compound & space group & case & functional & remark & result \\
\hline
MgZrN2 & R-3m & at 10 GPa & r²SCAN & - & ΔV/V -4.663 % \\
NiAu5 & Cmmm & - & GGA-PBEsol & without LO-TO splitting & ω_max(Γ) 168 cm-1 \\
delafossite copper scandium oxide & R-3m, No. 166 & - & PET-OMat-S (machine-learned potential) & without LO-TO splitting & ω_max(Γ) 576 cm-1 \\
ordered In0.5Al0.5As0.5Sb0.5 & Pmm2, No. 25 & under 2 GPa & r2SCAN-L & - & volume per atom 28 Å3/atom \\